transition-state theory on rev-vdW-DF2//r2SCAN+rVV10 run on bare Ru(0001), reaction C2H5S* → C2H5* + S* at a full inhibitor layer of diethyl sulfide (bound by Et2S → C2H5S* + C2H5*; 2.5 per nm²), 1.57 nm² cell (remark: r2SCAN+rVV10 missed its lab check on layers' densities and losses; the products may lie far above their lowest places; with estimated vibrations) finished: decadic logarithm of the reverse reaction rate constant, k in s⁻¹, at 250 °C = 4.5
transition-state theory on rev-vdW-DF2//r2SCAN+rVV10 run on clean (100) surface of TiN, reaction MoO2Cl2 → MoO2Cl* + Cl* at a full inhibitor layer of benzaldehyde (bound by benzaldehyde → benzaldehyde*; 2.2 per nm²), in-plane cell area 1.78 nm², pressure of the gas 10 Pa (remark: not checked against measurements; from a constrained structure, not a true saddle; its electronic state is in doubt; other bonds change too; the inhibitors move aside, over an unknown barrier; with estimated vibrations) finished: decadic logarithm of the reverse reaction rate constant, k in s⁻¹, at 400 °C = 6.2
transition-state theory on r2SCAN+rVV10 run on W(110), with half a layer of O in threefold hollows (2×1), reaction MoCl5 → MoCl4* + Cl* at a full inhibitor layer of (dimethylamino)trimethylsilane (bound by SiMe3(NMe2) → SiC3H9* + C2H6N*; 1.2 per nm²), 1.70 nm² cell, gas at 10 Pa (remark: not checked against measurements; with estimated vibrations) finished: decadic logarithm of the reverse reaction rate constant, k in s⁻¹, at 400 °C = 5.6, log10 of the site-normalised forward rate (s⁻¹) at 400 °C, reverse step neglected = 4.1
transition-state theory on r2SCAN+rVV10 run on amorphous HfO2 film surface with an areal OH density of 6.7/nm², reaction O-H* + Y(MeCp)3 → O-Y(MeCp)2* + MeCpH (Y(MeCp)3 = tris(methylcyclopentadienyl)yttrium), in-plane cell area 1.19 nm², pressure of the gas 10 Pa (remark: this method missed its lab check on sticking probabilities; a lower path may exist; one patch of a glass that a learned potential made) finished: decadic logarithm of the reverse reaction rate constant, k in s⁻¹, at 250 °C = 10.3, decadic logarithm of the reaction probability per incident molecule at 250 °C = 0.0
transition-state theory on optB88-vdW//r2SCAN+rVV10 run on β-Si3N4(0001) with 6.0 OH and 6.0 NH per nm², carrying the product of O-H* + Mo(NtBu)2(NMe2)2 → O-Mo(NtBu)2(NMe2)* + HNMe2, reaction Mo(NtBu)2(NMe2)* + H2 → MoH(NtBu)2* + HNMe2, in-plane cell area 1.50 nm², pressure of the gas 10 Pa (remark: not checked against measurements; the precursor's own reaction is doubtful; the reference surface relaxed to a lower form; the slab has a lower form) finished: decadic logarithm of the reverse reaction rate constant, k in s⁻¹, at 250 °C = 1.2, Arrhenius-form activation energy for release of the gaseous product from the surface at 250 °C = 0.92 eV, log10(k_des/s⁻¹) of the gaseous product at 250 °C = 8.8, decadic logarithm of the reaction probability per incident molecule at 250 °C = -17.0
transition-state theory on r2SCAN+rVV10 run on native cobalt oxide, modelled as wurtzite CoO(0001) with 5.7 bridging OH/nm², reaction Ru(PhEt)(Et-chd) → Ru(PhEt)* + Et-chd (Ru(PhEt)(Et-chd) = (1-ethyl-1,4-cyclohexadiene)(ethylbenzene)ruthenium), in-plane cell area 1.40 nm², pressure of the gas 10 Pa (remark: this method missed its lab check on sticking probabilities; a lower path may exist) finished: decadic logarithm of the reverse reaction rate constant, k in s⁻¹, at 250 °C = 4.7, decadic logarithm of the reaction probability per incident molecule at 250 °C = -8.3
transition-state theory on rev-vdW-DF2//r2SCAN+rVV10 run on bare Cu(100), reaction HfCp(NMe2)3 → Hf(NMe2)3* + C5H5* (HfCp(NMe2)3 = (cyclopentadienyl)tris(dimethylamido)hafnium), 1.01 nm² cell, gas at 10 Pa (remark: this method missed its lab check on sticking probabilities; a higher saddle may lie on the way; with estimated vibrations) finished: decadic logarithm of the reverse reaction rate constant, k in s⁻¹, at 250 °C = 0.3
transition-state theory on rev-vdW-DF2//r2SCAN+rVV10 run on bare Mo(110) surface, reaction C4H11OSi* → CH3* + C3H8OSi* at a full inhibitor layer of methoxytrimethylsilane (bound by SiMe3(OMe) → SiC4H11O* + ½ H2; 2.6 per nm²), supercell area of 1.54 nm² (remark: r2SCAN+rVV10 missed its lab check on layers' densities and losses; a higher saddle may lie on the way; other bonds change too; the products may lie far above their lowest places; with estimated vibrations) finished: decadic logarithm of the reverse reaction rate constant, k in s⁻¹, at 250 °C = 6.8